First-principles data

compound  case  functional  remark  stable charge state q at EF = EV (amorphous InGa3Zn2O8) [e]  charge state of lowest formation energy at the conduction band minimum of amorphous InGa3Zn2O8 [e]
oxygen-vacancy–nitrogen complex near the interface of an amorphous Al2O3 film on amorphous InGa3Zn2O8  1.2 Å into the amorphous Al2O3 from interface 1  HISS  one site in one model; shallow levels aren't counted; includes a wider rearrangement of the stack; a charge that is stable in HSE06 wasn't tried in r2SCAN  3  -1
oxygen-vacancy–nitrogen complex near the interface of an amorphous HfO2 film on amorphous InGa3Zn2O8  0.2 Å into the amorphous HfO2 from interface 1  r2SCAN  one site in one model; shallow levels aren't counted; the passivant doesn't stay bonded at the defect; includes a wider rearrangement of the stack  4  3